Computed values

Formula; Symmetry; System; Theory; Remark; ΔE_sub [eV]
HfZrWMo3; R3m; Re substituting for Mo, 1 in 12; r2SCAN; doubtful: it includes the strain energy of another functional's geometry; -0.6
zincblende gallium arsenide; -; Sn_{As} center, 1 of 16 replaced; PET-OMat-S (machine-learned potential); -; 1.4
HfZrSnSe6; P3m1; As substituting for Se (site 6 of 6), 1 in 24; vdW-DF-cx; doubtful: it includes the strain energy of another functional's geometry; 1.9
Ta2O5; Pbam; Hf substituting for Ta, 1 in 8; PBEsol; doubtful; 0.6
Al3P2As; P3m1; Ge_{As} center, 1 of 4 replaced; PBE; -; 1.8
SnCuO2; P4mm; Mg_{Cu} center, 1 of 8 replaced; PBE+D3(BJ); -; -3.9
ordered In0.75Ga0.25Te; I-42m; Fe_{Ga} center, 1 of 4 replaced; r2SCAN; -; 1.1
HfCr3N4; Pm-3m; Zr_{Cr} center, 1 of 12 replaced; MACE-MPA-0 (machine-learned potential); not the ground state; -2.8
CdIn2O4; I41/amd; F substituting for O, 1 in 16; PBEsol+D3; doubtful: it includes the strain energy of another functional's geometry; -0.6
Ru3RhAl4; Im-3m; Cu_{Rh} center, 1 of 4 replaced; r2SCAN+rVV10; -; 1.3
Tl3AsS3; R3m; Si_{As} center, 1 of 4 replaced; revPBE; doubtful: it includes the strain energy of another functional's geometry; -0.2
MnPtSb; F-43m; Ge_{Sb} center, 1 of 8 replaced; PET-OMat-S (machine-learned potential); -; 0.2
Sn6C5Ge; P3m1; N_{C} center (site 5 of 5), 1 of 15 replaced; r2SCAN; doubtful: it includes the strain energy of another functional's geometry; -0.1
galena (lead sulfide); Fm-3m; Br_{S} center, 1 of 16 replaced; r2SCAN; doubtful; 0.3
Mg3VN3; Cmcm; S_{N} center (5-fold site), 1 of 12 replaced; PBE; doubtful: it includes the strain energy of another functional's geometry; 1.0
ordered Ta0.5Nb0.5Al3; P4/mmm; Fe_{Al} center (next to 8 Al and 4 Ta), 1 of 24 replaced; PET-OMat-S (machine-learned potential); -; 1.1